First-principles data

ωB97M-V/C-PCM//B3LYP-D4 run on reaction of aqueous OH⁻ with Si(SiH3)3-Cl (a cluster model of Si after halogen etching) that breaks the Si-Cl bond, 4 extra explicit H2O, [etchant] = 1 M, associative pathway (remark: this method missed its lab check) finished: complexation free energy at 25 °C (reactant complex minus separated reactants) = 23.9 kJ/mol, ΔG(INT) vs. separated reactants (adduct, 25 °C) = 0.3 kJ/mol, Gibbs energy ΔG of the post-reactive complex relative to the reactants at infinite separation (25 °C) = -84.7 kJ/mol
PBE0-D3(BJ)/SMD//B3LYP-D4 run on the aqueous cleavage of the Si-O bond of SiF3-OSi(OH)3 (a cluster model of SiO2) by F⁻, 1 further explicit water, etchant at 1 mol/L, associative path (remark: this method missed its lab check; with so few waters the separated reactants lie too high, so the etchant seems too reactive) finished: complexation free energy at 25 °C (reactant complex minus separated reactants) = -21.5 kJ/mol, Gibbs energy of activation Δ‡G for TS1 measured from the isolated reactants (formation of the Si-F bond, 25 °C) = -17.4 kJ/mol, Gibbs energy change from the separated reactants to the first intermediate (adduct) at 25 °C = -71.2 kJ/mol, ΔG of TS2 vs. separated reactants (Si–O formation, 25 °C) = -44.8 kJ/mol, ΔG(separated reactants → adduct Int2) at 25 °C = -52.6 kJ/mol, G_rel of the 3rd TS (Si–O bond scission with H transfer, T = 25 °C, zero at isolated reactants) = 0.5 kJ/mol